* ordered W₀.₅Mo₀.₅S₁.₅Te₀.₅ (space group P3m1, No. 156): DFT (LDA) theoretical ε(lowest unoccupied) − ε(highest occupied) 0.000 eV
* ordered In₀.₂₅Ga₀.₇₅Se (space group P3m1, No. 156), neutral vacancy on the In sublattice (V_In), (0001)-oriented, in-plane biaxial strain of -1%, supercell size 32 atoms: hybrid DFT (HSE06) (remark: doubtful: the step to a band edge, which was taken from another method's bands, may not hold here) theoretical ε(lowest unoccupied) − ε(highest occupied) 0.000 eV
* ordered HfS₀.₂₅Se₁.₅Te₀.₂₅ (space group Pm, No. 6), substitutional P impurity at the Se site (P_Se) (site 4 of 6), on 1 of 12 sublattice sites: PBE+D3(BJ) theoretical ε(lowest unoccupied) − ε(highest occupied) 0.000 eV
* MgGeN2 (space group P3m1): DFT (PBE) theoretical ε(lowest unoccupied) − ε(highest occupied) 0.029 eV
* In₂GaP₂As (space group P3m1, No. 156), substitutional Si impurity at the As site (Si_As) (next to 3 Ga and 1 In), Si doping level: 25%: WC theoretical ε(lowest unoccupied) − ε(highest occupied) 0.000 eV
* skutterudite CoAs₃, neutral Co self-interstitial (Coᵢ), supercell size: 32 atoms: AM05 (remark: doubtful: the moment doesn't fit the electron count, so bands are partly filled on this k-mesh) theoretical ε(lowest unoccupied) − ε(highest occupied) 0.000 eV
* Ta2O5 (space group Cmmm), N substituting for O (site 3 of 3), 10% N: HSE06@PBE theoretical ε(lowest unoccupied) − ε(highest occupied) 2.377 eV, total spin magnetic moment of the cell 1 μ_B, largest local spin magnetic moment μ_spin 0.240 μ_B
* RhCo3Si4 (space group R3), Ir substituting for Rh, under +1.6% of biaxial strain in the (0001) plane ({111} on the underlying cubic axes), 1 in 4: LAK theoretical ε(lowest unoccupied) − ε(highest occupied) 0.000 eV